First-principles data

Calculations on a surface Ru atom (bonded to H and 9 Ru; level with the adsorbate-free surface's top heavy atom; one of 4 alike) beside reacted H2Se (split into Se (on Ru) and 2 × H (on Ru)) on clean Ru(0001) (surface concentration Γ = 0.99 nm⁻²) with r2SCAN on r2SCAN+rVV10 geometries (remark: other products may be lower) yield a ground-state Bader charge of Ru of 0.02 e and a QTAIM charge of Ru in the presence of the core hole, including the hole's charge of -0.26 e.